First-principles data

compound; symmetry; case; functional; remark; result; observed
TaTiN2; P-6; +1.5% biaxial strain in the (0001) plane, other dimensions held; DFT (PBE); -; DOS near EF (about ±0.4 eV) 0.373 states/eV per atom; -
cubic LaFeO3; Pm-3m; at 5 GPa; PBEsol+U; doubtful; largest atomic spin magnetic moment 4.352 Bohr magnetons; LaFeO3 (Pnma) at ambient pressure: ordered moment 4.6 μB (for Fe)
Mn3SnN; R-3m; +1.5% biaxial strain in the (0001) plane; PET-OMat-S (machine-learned potential); doubtful; "total energy per atom referenced to zero strain 1.815 meV per atom; mean in-plane stress σ∥ (positive = tensile) 1.495 GPa"; -
orthorhombic CaMnO₆SrZr; #47; -; DFT (PBEsol); -; "crystallographic density Dx 5.041 g/cm^3; mean nearest-neighbour distance 2.079 Å; cell length a 4.007 Å; unit-cell parameter b 5.508 Å; cell parameter along the c axis 5.521 Å; average Zr-site bond length (6 nearest neighbors) 2.031 Å"; -
CoPdNi2Si8; Cm; -; r2SCAN meta-GGA; -; atomic volume 13.5 Å³ per atom; -
monoclinic Ge₂HfSi₂Ti₃; #6; at p = 4.5 GPa; MACE-MPA-0 (machine-learned potential); -; atomic volume 15.5 Å³ per atom; -
orthorhombic HfN₃Ti₂; #71; -; PET-OMat-S (machine-learned potential); -; "isotropic shear modulus μ (Hill approximation) 144.8 GPa; Young's modulus (Voigt–Reuss–Hill average) 365.4 GPa; VRH Poisson's ratio 0.262; longitudinal wave speed cL in a polycrystal 7.302 km/s; speed of sound (shear waves, polycrystal) 4.149 km/s; Debye temperature (elastic) 629.1 K"; -
tetragonal Hf₂N₅NbZr₂; #139; -; DFT-LDA; -; theoretical band gap 0.00 eV; -